Calculated properties

[r²SCAN with HSE06 band edges] Cd2GeSiP4 [I-4], P vacancy: number of unpaired spins in charge state +1 = 0.00, number of unpaired spins in charge state 0 = 1, number of unpaired spins in charge state -1 = 0.00, number of unpaired spins in charge state -2 = 1
[RPA+ on HSE06's orbitals] diamond-cubic C, interstitial copper diffusion, neutral, unpaired electrons: 1 (remark: The program warned of lost_moment): ΔE_m for three-dimensional migration = 0.13 eV